Computed values

- rhombohedral LaPuBr6 [R-3]: r²SCAN+rVV10 cell volume per atom 35 Å^3/atom
- Li2MgHfO4 [I-4m2]: r²SCAN E_hull 13 meV/atom, cohesion energy 5.81 eV per atom, density 5.95 g cm⁻³, DFT+SOC formation energy -2.984 eV per atom